Relaxed structures from a DFT study of Gd on Al's site in Al2SbAs (P-4m2)

They can include metastable forms and reference structures, such as a clean host or a free molecule. Learned potentials proposed many of the starting structures, and made any amorphous part.

A periodic cell (Al47As24GdSb24), relaxed in r2SCAN+rVV10 with forces of up to 0.17 eV/Å left:
96
Lattice="0 8.3578 11.8363 8.3578 -12.5367 0 8.3578 12.5367 0" pbc="T T T"
Sb 4.179 -4.169 0.005
Sb 8.361 -4.16 0.02
Sb 12.54 -4.171 0.003
Sb 8.36 0.016 0.021
Sb 8.361 8.361 0.013
Al 8.36 -6.274 1.582
Al 4.19 -2.08 1.601
Al 8.362 -2.072 1.612
Al 12.534 -2.081 1.599
Al 4.313 2.095 1.592
Al 8.36 2.105 1.6
Al 12.408 2.094 1.589
Al 4.186 6.271 1.593
Al 8.359 6.268 1.596
Al 12.532 6.27 1.59
Al 8.362 10.464 1.595
Gd 8.362 -10.425 1.878
As 6.265 -6.269 2.952
As 10.453 -6.268 2.955
As 6.271 -2.084 2.973
As 10.451 -2.083 2.973
As 6.335 2.094 2.984
As 10.386 2.093 2.982
As 6.271 6.274 2.96
As 10.447 6.274 2.959
As 6.265 10.459 2.962
As 10.456 10.46 2.963
As 14.273 2.093 3.144
As 2.451 2.094 3.15
Al 6.267 -4.181 4.325
Al 10.45 -4.18 4.327
Al 6.28 0.001 4.343
Al 10.441 0.001 4.342
Al 6.283 4.19 4.33
Al 10.435 4.19 4.328
Al 6.271 8.365 4.322
Al 10.449 8.365 4.321
Al 2.172 -0.024 4.382
Al 14.552 -0.024 4.38
Al 2.17 4.219 4.375
Al 14.548 4.217 4.371
Sb 8.358 -8.366 5.877
Sb 8.358 -4.179 5.919
Sb 8.361 -0.001 5.945
Sb 8.361 4.192 5.935
Sb 4.184 8.359 5.92
Sb 8.361 8.368 5.917
Sb 12.535 8.358 5.921
Sb 8.362 12.564 5.884
Sb 4.226 -0.021 5.987
Sb 12.497 -0.021 5.984
Sb 4.23 4.218 5.969
Sb 12.489 4.216 5.966
Al 8.359 -6.277 7.498
Al 8.359 -2.098 7.527
Al 4.176 2.109 7.522
Al 8.363 2.099 7.527
Al 12.547 2.108 7.52
Al 4.212 6.292 7.545
Al 8.358 6.284 7.524
Al 12.506 6.29 7.542
Al 4.169 10.425 7.546
Al 12.552 10.424 7.546
Al 8.36 10.468 7.496
Al 8.36 14.639 7.505
As 6.275 -2.105 8.894
As 10.444 -2.103 8.893
As 6.259 2.112 8.873
As 10.465 2.111 8.874
As 2.1 6.26 8.86
As 6.288 6.287 8.905
As 10.429 6.287 8.902
As 14.616 6.26 8.858
As 6.279 10.454 8.877
As 10.441 10.454 8.877
As 6.279 14.642 8.876
As 10.44 14.641 8.876
Al 6.244 0.015 10.212
Al 10.474 0.014 10.213
Al 2.09 4.188 10.246
Al 14.63 4.19 10.246
Al 2.101 8.336 10.229
Al 14.615 8.335 10.229
Al 6.277 12.55 10.231
Al 10.442 12.549 10.231
Al 6.273 4.188 10.255
Al 10.445 4.189 10.254
Al 6.285 8.373 10.254
Al 10.432 8.372 10.252
Sb 8.358 0.058 11.73
Sb 8.358 -4.22 11.763
Sb 4.187 8.362 11.834
Sb 12.529 8.361 11.832
Sb 4.194 12.541 11.828
Sb 8.36 12.544 11.831
Sb 12.527 12.538 11.828

A periodic cell (Al47As24GdSb24), relaxed in r2SCAN+rVV10 with forces of up to 0.15 eV/Å left:
96
Lattice="0 8.3578 11.8363 8.3578 -12.5367 0 8.3578 12.5367 0" pbc="T T T"
Sb 4.18 -4.165 0.003
Sb 8.361 -4.151 0.014
Sb 12.541 -4.165 0.003
Sb 4.191 0.009 -0.001
Sb 8.359 0.021 0.014
Sb 8.359 8.381 0.011
Al 8.369 -6.262 1.572
Al 4.195 -2.077 1.597
Al 8.366 -2.065 1.605
Al 12.537 -2.077 1.599
Al 4.325 2.099 1.588
Al 8.367 2.113 1.59
Al 12.401 2.095 1.586
Al 4.194 6.275 1.587
Al 8.365 6.282 1.588
Al 12.539 6.275 1.586
Al 8.366 10.478 1.599
Gd 8.36 -10.349 1.875
As 6.274 -6.266 2.946
As 10.459 -6.267 2.949
As 6.275 -2.079 2.969
As 10.452 -2.078 2.97
As 6.346 2.098 2.981
As 10.382 2.1 2.983
As 6.277 6.277 2.957
As 10.451 6.277 2.955
As 6.268 10.457 2.963
As 10.462 10.459 2.963
As 2.457 2.091 3.138
As 14.262 2.086 3.139
Al 6.274 -4.178 4.319
Al 10.454 -4.178 4.319
Al 6.281 0.005 4.336
Al 10.445 0.006 4.337
Al 6.279 4.193 4.325
Al 10.441 4.194 4.325
Al 6.272 8.365 4.319
Al 10.454 8.365 4.318
Al 2.173 -0.023 4.376
Al 14.55 -0.028 4.377
Al 2.174 4.217 4.368
Al 14.55 4.217 4.361
Sb 8.358 -8.357 5.876
Sb 8.364 -4.173 5.916
Sb 8.362 0.004 5.94
Sb 8.359 4.199 5.929
Sb 4.185 8.366 5.918
Sb 8.363 8.373 5.914
Sb 12.54 8.366 5.915
Sb 8.36 12.562 5.885
Sb 4.229 -0.015 5.984
Sb 12.496 -0.022 5.987
Sb 4.227 4.234 5.973
Sb 12.497 4.234 5.964
Al 8.363 -6.271 7.495
Al 8.365 -2.092 7.522
Al 4.179 2.115 7.515
Al 8.367 2.105 7.516
Al 12.555 2.117 7.508
Al 8.364 6.29 7.516
Al 12.517 6.308 7.545
Al 4.173 10.424 7.546
Al 12.559 10.427 7.541
Al 8.367 10.47 7.493
Al 8.368 14.643 7.496
Al 4.21 6.31 7.55
As 6.281 -2.097 8.891
As 10.447 -2.1 8.892
As 6.261 2.119 8.867
As 10.472 2.125 8.86
As 2.097 6.269 8.869
As 6.293 6.294 8.899
As 10.432 6.293 8.899
As 14.625 6.268 8.865
As 6.285 10.461 8.874
As 10.446 10.458 8.874
As 6.285 14.646 8.868
As 10.444 14.644 8.873
Al 6.243 0.023 10.203
Al 10.495 0.027 10.193
Al 2.089 4.192 10.243
Al 6.274 4.195 10.248
Al 10.448 4.194 10.248
Al 14.632 4.191 10.241
Al 2.097 8.346 10.238
Al 14.617 8.345 10.233
Al 6.284 8.378 10.246
Al 10.436 8.376 10.247
Al 6.282 12.556 10.226
Al 10.447 12.552 10.228
Sb 8.373 0.094 11.697
Sb 8.354 -4.192 11.786
Sb 12.527 8.362 11.835
Sb 4.2 12.545 11.828
Sb 12.53 12.543 11.83
Sb 8.363 12.558 11.829

A periodic cell (Al23As12GdSb12, charge +2), relaxed in HSE06 with forces of up to 0.15 eV/Å left:
48
Lattice="-4.1789 -8.3578 -5.9181 4.1789 -8.3578 5.9181 -8.3578 4.1789 5.9181" pbc="T T T"
As -6.462 -6.337 -2.905
Al -2.218 -12.46 -1.699
Al -2.122 -8.46 -1.666
Al -6.275 -8.44 -1.624
Al -6.34 -4.264 -1.557
Al -2.012 -4.246 -1.548
Sb -4.166 -8.404 -0.057
Sb -4.164 -4.2 -0.077
Sb 0.024 -16.61 0.045
Sb -8.399 -4.176 0.016
Al -8.322 -6.296 1.528
Al -4.097 -6.294 1.47
Al -4.126 -2.131 1.548
Al -0.022 -2.087 1.521
Al -4.223 -10.453 1.564
Al -8.24 -2.123 1.609
Gd 0.032 -14.042 1.671
Al 0.032 -6.315 1.727
Al -0.007 -10.399 2.009
As -10.469 -6.27 2.808
As -6.168 -6.259 2.804
As -2.061 -2.151 2.914
As -6.171 -2.11 2.937
As -2.2 -10.484 3.043
As -6.293 -10.433 2.968
As -2.093 -6.346 2.952
As 2.171 -10.455 3.078
As -10.206 -2.16 3.058
Al -6.153 -8.28 4.204
Al -6.121 -4.228 4.207
Al -6.294 -12.529 4.321
Al -2.053 -4.219 4.287
Al -6.214 -0.029 4.295
Al -2.13 -8.382 4.379
Al 2.106 -8.337 4.415
Sb -8.361 -7.482 5.547
Sb -8.293 -4.522 5.747
Sb -0.024 -8.373 5.932
Sb -4.134 -4.199 5.905
Sb -0.006 -4.215 5.941
Sb -8.284 -0.118 5.924
Sb -4.15 -0.043 5.907
Sb -4.218 -8.374 5.968
Al -4.193 -6.261 7.506
Al -0.115 -6.301 7.532
Al -4.167 -2.107 7.487
As -2.162 -6.272 8.906
As -6.211 -2.116 8.917

A periodic cell (Al23As12GdSb12, charge +1, net moment 1 μB), relaxed in HSE06 with forces of up to 0.11 eV/Å left:
48
Lattice="-4.1789 -8.3578 -5.9181 4.1789 -8.3578 5.9181 -8.3578 4.1789 5.9181" pbc="T T T"
As -6.637 -6.37 -2.865
Al -2.196 -12.54 -1.697
Al -6.352 -8.45 -1.584
Al -6.445 -4.252 -1.558
Al -2.028 -8.413 -1.54
Al -1.94 -4.201 -1.508
Sb -4.196 -8.376 -0.065
Sb -4.196 -4.224 -0.125
Sb -8.447 -4.167 0.073
Sb -0.019 -16.348 0.151
Al -4.206 -10.474 1.519
Al -4.152 -6.28 1.504
Al -4.133 -2.121 1.516
Al -8.339 -6.287 1.602
Al 0.013 -6.263 1.62
Al -8.197 -2.078 1.611
Al 0.022 -1.894 1.592
Al 0.015 -10.424 1.68
Gd -0.007 -13.904 2.176
As -6.261 -10.465 2.925
As -2.135 -10.543 2.928
As -2.099 -6.314 2.914
As -10.44 -6.238 2.937
As -6.208 -6.239 2.89
As -2.077 -2.127 2.907
As 2.094 -10.477 3.029
As 2.089 -6.316 2.969
As -6.144 -2.09 2.958
As -10.089 -2.144 3.126
Al -6.137 -8.344 4.19
Al -2.1 -8.408 4.274
Al -6.205 -4.186 4.292
Al -2.096 -4.216 4.268
Al -6.244 0.01 4.318
Al -6.363 -12.481 4.384
Al 2.122 -8.333 4.418
Sb -8.335 -8.109 5.591
Sb -4.16 -8.371 5.914
Sb -0.041 -8.367 5.897
Sb -8.286 -4.217 5.929
Sb -4.153 -4.195 5.913
Sb -0.033 -4.223 5.89
Sb -4.199 -0.035 5.97
Sb -8.266 0.086 6.013
Al -4.238 -6.273 7.504
Al -0.222 -6.288 7.503
Al -4.194 -2.123 7.521
As -2.227 -6.232 8.933

A periodic cell (Al23As12GdSb12), relaxed in HSE06 with forces of up to 0.18 eV/Å left:
48
Lattice="-4.1789 -8.3578 -5.9181 4.1789 -8.3578 5.9181 -8.3578 4.1789 5.9181" pbc="T T T"
Gd -4.17 -6.241 -4.065
As -6.643 -6.278 -2.806
Al -2.126 -12.518 -1.654
Al -6.352 -8.387 -1.561
Al -6.369 -4.16 -1.569
Al -1.995 -8.375 -1.528
Al -2.006 -4.146 -1.525
Sb -4.182 -8.342 -0.054
Sb -4.191 -4.188 -0.061
Sb -8.403 -4.147 0.052
Al -4.199 -10.447 1.533
Al -4.169 -6.26 1.547
Al -0.017 -10.488 1.586
Al -8.34 -6.261 1.601
Al 0.003 -6.264 1.592
Al -8.214 -2.063 1.614
Al -4.128 -2.099 1.552
Al 0.04 -2.034 1.589
As -6.262 -10.452 2.926
As -2.126 -10.467 2.924
As 2.056 -10.489 2.945
As -6.232 -6.256 2.93
As -2.096 -6.269 2.931
As -2.064 -2.078 2.935
As 2.072 -6.28 2.96
As -10.429 -6.225 2.957
As -6.156 -2.095 2.967
As -10.078 -2.078 3.169
Al -6.247 -12.548 4.275
Al -6.231 -8.351 4.265
Al -2.105 -8.368 4.277
Al 2.042 -8.388 4.271
Al -6.244 -4.187 4.318
Al -2.094 -4.175 4.286
Al -6.255 -0.001 4.324
Sb -8.359 -8.263 5.757
Sb -4.171 -8.366 5.9
Sb -0.025 -8.373 5.881
Sb -4.164 -4.184 5.911
Sb -0.015 -4.19 5.883
Sb -8.293 -4.198 5.976
Sb -8.302 0.03 5.979
Sb -4.21 -0.022 5.979
Al -4.235 -6.277 7.488
Al -0.155 -6.284 7.464
Al -4.203 -2.117 7.527
As -2.175 -6.287 8.86
Sb -4.194 -4.245 11.695

A periodic cell (Al23As12GdSb12, charge -1, net moment 1 μB), relaxed in HSE06 with forces of up to 0.10 eV/Å left:
48
Lattice="-4.1789 -8.3578 -5.9181 4.1789 -8.3578 5.9181 -8.3578 4.1789 5.9181" pbc="T T T"
Gd -4.18 -6.244 -3.885
As -6.701 -6.278 -2.773
Al -2.095 -12.523 -1.662
Al -6.339 -8.399 -1.585
Al -6.356 -4.145 -1.596
Al -1.991 -8.38 -1.545
Al -2.004 -4.137 -1.536
Sb -4.177 -8.332 -0.061
Sb -4.189 -4.194 -0.066
Sb -8.4 -4.144 0.034
Sb 0.053 -4.126 0.078
Al -4.201 -10.44 1.529
Al -0.01 -10.558 1.565
Al -8.342 -6.26 1.588
Al -4.172 -6.259 1.553
Al 0.011 -6.267 1.581
Al -8.222 -2.062 1.599
Al -4.123 -2.104 1.55
Al 0.051 -1.975 1.573
As -6.269 -10.452 2.918
As -2.119 -10.455 2.908
As 2.05 -10.489 2.943
As -6.242 -6.253 2.931
As -2.088 -6.269 2.925
As -2.052 -2.088 2.923
As 2.073 -6.286 2.961
As -10.422 -6.226 2.953
As -6.159 -2.091 2.955
As -10.037 -2.075 3.196
Al -6.275 -12.542 4.279
Al -6.257 -8.355 4.265
Al -2.103 -8.367 4.264
Al 2.069 -8.389 4.269
Al -6.257 -4.179 4.314
Al -2.087 -4.177 4.274
Al -6.264 -0.001 4.32
Sb -8.36 -8.39 5.797
Sb -4.175 -8.36 5.888
Sb -0.019 -8.378 5.874
Sb -4.164 -4.183 5.901
Sb -0.003 -4.185 5.875
Sb -8.299 -4.227 5.991
Sb -4.203 -0.027 5.965
Al -4.246 -6.275 7.487
Al -0.164 -6.283 7.452
Al -4.212 -2.118 7.522
As -2.186 -6.285 8.854
Sb -4.197 -4.129 11.738

A periodic cell (Al23As12GdSb12, charge -2), relaxed in HSE06 with forces of up to 0.16 eV/Å left:
48
Lattice="-4.1789 -8.3578 -5.9181 4.1789 -8.3578 5.9181 -8.3578 4.1789 5.9181" pbc="T T T"
Gd -4.217 -6.263 -3.752
As -6.772 -6.276 -2.74
Al -2.059 -12.531 -1.651
Al -6.322 -8.416 -1.62
Al -1.985 -8.38 -1.566
Al -6.334 -4.126 -1.633
Al -2.002 -4.131 -1.543
Sb -4.172 -8.325 -0.073
Sb -4.187 -4.199 -0.067
Sb -8.387 -4.143 0.011
Sb 0.055 -8.419 0.079
Sb 0.057 -4.115 0.083
Al -4.203 -10.429 1.525
Al -4.12 -2.111 1.55
Al -0.007 -10.593 1.557
Al -8.341 -6.262 1.57
Al -4.173 -6.264 1.56
Al 0.021 -6.268 1.574
Al -8.226 -2.062 1.58
Al 0.064 -1.945 1.569
As 2.044 -10.48 2.95
As -6.275 -10.447 2.911
As -2.114 -10.432 2.898
As -6.252 -6.257 2.93
As -2.08 -6.27 2.921
As -6.165 -2.091 2.946
As -2.042 -2.108 2.913
As 2.075 -6.287 2.966
As -10.411 -6.238 2.954
As -10.013 -2.067 3.2
Al -6.292 -12.533 4.283
Al -6.287 -8.359 4.274
Al -2.105 -8.359 4.257
Al 2.097 -8.386 4.282
Al -6.268 -4.178 4.307
Al -2.084 -4.184 4.263
Al -6.265 0 4.312
Sb -8.368 -12.421 5.861
Sb -8.356 -8.48 5.857
Sb -4.185 -8.351 5.88
Sb -0.015 -8.383 5.868
Sb -4.167 -4.181 5.893
Sb 0.006 -4.176 5.866
Sb -4.189 -0.032 5.946
Al -0.18 -6.279 7.437
Al -4.259 -6.268 7.489
Al -4.219 -2.114 7.517
As -2.198 -6.277 8.852

A periodic cell (Al23As12GdSb12, charge +2), relaxed in DD-RSH-CAM with forces of up to 0.13 eV/Å left:
48
Lattice="-4.1789 -8.3578 -5.9181 4.1789 -8.3578 5.9181 -8.3578 4.1789 5.9181" pbc="T T T"
As -6.469 -6.341 -2.904
Al -2.218 -12.463 -1.699
Al -2.118 -8.463 -1.662
Al -6.275 -8.444 -1.623
Al -6.34 -4.265 -1.56
Al -2.012 -4.246 -1.55
Sb -4.166 -8.403 -0.057
Sb -4.165 -4.199 -0.078
Sb 0.027 -16.606 0.048
Sb -8.4 -4.176 0.016
Al -8.322 -6.296 1.531
Al -4.096 -6.293 1.47
Al -4.124 -2.131 1.548
Al -0.022 -2.088 1.521
Al -4.223 -10.453 1.565
Al -8.236 -2.123 1.609
Gd 0.033 -14.016 1.671
Al 0.031 -6.319 1.725
Al -0.007 -10.402 2.007
As -10.47 -6.272 2.808
As -6.168 -6.26 2.805
As -2.061 -2.154 2.914
As -6.168 -2.11 2.938
As -2.201 -10.484 3.044
As -6.293 -10.434 2.966
As -2.093 -6.347 2.951
As 2.171 -10.455 3.078
As -10.199 -2.165 3.061
Al -6.154 -8.282 4.204
Al -6.123 -4.228 4.209
Al -6.294 -12.529 4.319
Al -2.052 -4.221 4.286
Al -6.213 -0.028 4.293
Al -2.132 -8.383 4.379
Al 2.108 -8.338 4.415
Sb -8.362 -7.472 5.536
Sb -8.291 -4.513 5.753
Sb -0.025 -8.373 5.931
Sb -4.134 -4.198 5.904
Sb -0.005 -4.216 5.941
Sb -8.283 -0.121 5.922
Sb -4.15 -0.043 5.909
Sb -4.22 -8.375 5.97
Al -4.195 -6.26 7.506
Al -0.12 -6.301 7.532
Al -4.168 -2.107 7.488
As -2.166 -6.272 8.906
As -6.212 -2.118 8.916

A periodic cell (Al23As12GdSb12, charge +1, net moment 1 μB), relaxed in DD-RSH-CAM:
48
Lattice="-4.1789 -8.3578 -5.9181 4.1789 -8.3578 5.9181 -8.3578 4.1789 5.9181" pbc="T T T"
As -6.647 -6.375 -2.864
Al -2.197 -12.541 -1.699
Al -6.353 -8.454 -1.584
Al -6.448 -4.254 -1.56
Al -2.027 -8.417 -1.538
Al -1.938 -4.203 -1.509
Sb -4.198 -8.375 -0.065
Sb -4.196 -4.224 -0.129
Sb -8.45 -4.168 0.073
Sb -0.018 -16.338 0.158
Al -4.205 -10.474 1.52
Al -4.152 -6.278 1.502
Al -4.131 -2.122 1.514
Al -8.339 -6.287 1.604
Al 0.013 -6.263 1.621
Al -8.19 -2.079 1.611
Al 0.021 -1.89 1.59
Al 0.014 -10.427 1.68
Gd -0.006 -13.886 2.182
As -6.261 -10.466 2.924
As -2.136 -10.545 2.928
As -2.1 -6.315 2.914
As -10.441 -6.238 2.936
As -6.206 -6.239 2.89
As -2.075 -2.129 2.906
As 2.093 -10.478 3.031
As 2.089 -6.318 2.97
As -6.139 -2.09 2.959
As -10.079 -2.149 3.128
Al -6.136 -8.344 4.188
Al -2.1 -8.41 4.272
Al -6.205 -4.186 4.291
Al -2.096 -4.218 4.266
Al -6.244 0.011 4.316
Al -6.366 -12.481 4.385
Al 2.125 -8.335 4.42
Sb -8.335 -8.102 5.583
Sb -4.16 -8.37 5.914
Sb -0.04 -8.367 5.896
Sb -8.284 -4.217 5.93
Sb -4.152 -4.194 5.913
Sb -0.033 -4.224 5.891
Sb -4.2 -0.036 5.971
Sb -8.264 0.087 6.014
Al -4.242 -6.273 7.504
Al -0.229 -6.289 7.502
Al -4.195 -2.124 7.524
As -2.232 -6.231 8.934

A periodic cell (Al23As12GdSb12), relaxed in DD-RSH-CAM:
48
Lattice="-4.1789 -8.3578 -5.9181 4.1789 -8.3578 5.9181 -8.3578 4.1789 5.9181" pbc="T T T"
Gd -4.171 -6.24 -4.078
As -6.643 -6.277 -2.807
Al -2.123 -12.518 -1.652
Al -6.35 -8.387 -1.564
Al -6.369 -4.159 -1.571
Al -1.995 -8.376 -1.528
Al -2.007 -4.146 -1.526
Sb -4.182 -8.339 -0.056
Sb -4.191 -4.189 -0.065
Sb -8.405 -4.145 0.053
Al -4.201 -10.444 1.532
Al -4.168 -6.258 1.545
Al -0.018 -10.497 1.586
Al -8.34 -6.261 1.601
Al 0.003 -6.265 1.592
Al -8.216 -2.062 1.616
Al -4.126 -2.101 1.55
Al 0.041 -2.027 1.59
As -6.264 -10.454 2.927
As -2.127 -10.466 2.923
As 2.053 -10.489 2.945
As -6.231 -6.256 2.929
As -2.095 -6.269 2.931
As -2.063 -2.079 2.934
As 2.072 -6.281 2.963
As -10.429 -6.226 2.957
As -6.153 -2.093 2.965
As -10.08 -2.079 3.169
Al -6.249 -12.549 4.276
Al -6.232 -8.352 4.265
Al -2.107 -8.368 4.278
Al 2.046 -8.388 4.273
Al -6.245 -4.186 4.316
Al -2.093 -4.175 4.287
Al -6.256 0 4.323
Sb -8.358 -8.275 5.761
Sb -4.173 -8.365 5.902
Sb -0.023 -8.375 5.88
Sb -4.164 -4.183 5.911
Sb -0.013 -4.189 5.885
Sb -8.293 -4.203 5.981
Sb -8.303 0.034 5.984
Sb -4.208 -0.023 5.978
Al -4.237 -6.276 7.49
Al -0.153 -6.286 7.461
Al -4.205 -2.118 7.528
As -2.173 -6.287 8.856
Sb -4.193 -4.232 11.701

A periodic cell (Al23As12GdSb12, charge -1, net moment 1 μB), relaxed in DD-RSH-CAM:
48
Lattice="-4.1789 -8.3578 -5.9181 4.1789 -8.3578 5.9181 -8.3578 4.1789 5.9181" pbc="T T T"
Gd -4.181 -6.243 -3.881
As -6.715 -6.279 -2.766
Al -2.099 -12.522 -1.666
Al -6.342 -8.401 -1.584
Al -6.359 -4.143 -1.595
Al -1.988 -8.382 -1.543
Al -2.002 -4.136 -1.534
Sb -4.178 -8.332 -0.063
Sb -4.189 -4.194 -0.069
Sb -8.402 -4.144 0.036
Sb 0.056 -4.125 0.079
Al -4.201 -10.439 1.529
Al -4.121 -2.105 1.55
Al -0.011 -10.558 1.566
Al -8.341 -6.26 1.589
Al -4.172 -6.259 1.553
Al 0.01 -6.267 1.583
Al -8.217 -2.061 1.599
Al 0.052 -1.974 1.574
As -6.269 -10.452 2.917
As -2.119 -10.455 2.908
As 2.05 -10.49 2.943
As -6.241 -6.253 2.93
As -2.089 -6.269 2.925
As -2.051 -2.088 2.923
As 2.073 -6.286 2.961
As -10.421 -6.225 2.953
As -6.155 -2.091 2.956
As -10.025 -2.075 3.203
Al -6.271 -12.541 4.275
Al -6.254 -8.354 4.262
Al -2.103 -8.367 4.262
Al 2.066 -8.39 4.267
Al -6.257 -4.18 4.312
Al -2.087 -4.177 4.272
Al -6.263 -0.001 4.318
Sb -8.36 -8.389 5.792
Sb -4.174 -8.36 5.888
Sb -0.02 -8.379 5.874
Sb -4.163 -4.183 5.9
Sb -0.004 -4.185 5.875
Sb -8.296 -4.227 5.993
Sb -4.204 -0.027 5.967
Al -4.248 -6.274 7.486
Al -0.17 -6.283 7.451
Al -4.212 -2.119 7.523
As -2.189 -6.285 8.855
Sb -4.196 -4.129 11.733

A periodic cell (Al23As12GdSb12, charge -2), relaxed in DD-RSH-CAM with forces of up to 0.15 eV/Å left:
48
Lattice="-4.1789 -8.3578 -5.9181 4.1789 -8.3578 5.9181 -8.3578 4.1789 5.9181" pbc="T T T"
Gd -4.218 -6.264 -3.743
As -6.788 -6.276 -2.732
Al -2.061 -12.531 -1.654
Al -6.326 -8.418 -1.62
Al -1.982 -8.382 -1.565
Al -6.338 -4.123 -1.633
Al -1.999 -4.13 -1.541
Sb -4.173 -8.324 -0.077
Sb -4.188 -4.2 -0.07
Sb -8.389 -4.143 0.013
Sb 0.057 -8.419 0.081
Sb 0.061 -4.115 0.085
Al -4.203 -10.428 1.523
Al -4.118 -2.112 1.548
Al -0.007 -10.594 1.557
Al -8.341 -6.261 1.571
Al -4.174 -6.264 1.559
Al 0.02 -6.268 1.575
Al -8.22 -2.061 1.58
Al 0.065 -1.944 1.568
As 2.042 -10.481 2.95
As -6.275 -10.446 2.91
As -2.114 -10.431 2.896
As -6.251 -6.257 2.93
As -2.08 -6.27 2.921
As -6.161 -2.092 2.946
As -2.04 -2.109 2.912
As 2.075 -6.288 2.966
As -10.411 -6.237 2.953
As -9.999 -2.067 3.207
Al -6.289 -12.532 4.279
Al -6.285 -8.358 4.272
Al -2.105 -8.359 4.255
Al 2.095 -8.387 4.28
Al -6.268 -4.178 4.306
Al -2.084 -4.184 4.263
Al -6.264 0 4.31
Sb -8.367 -12.418 5.858
Sb -8.356 -8.484 5.855
Sb -4.184 -8.35 5.879
Sb -0.015 -8.384 5.868
Sb -4.167 -4.181 5.892
Sb 0.006 -4.176 5.866
Sb -4.191 -0.032 5.947
Al -0.186 -6.279 7.435
Al -4.261 -6.268 7.488
Al -4.219 -2.115 7.518
As -2.201 -6.277 8.853
